MnGaAlTe4 in Pmn21 by r2SCAN+rVV10 => computed band gap 0.7 eV
CoNi₂Be₃ intermetallic in P6₃/mmc by r²SCAN => computed band gap 0.0 eV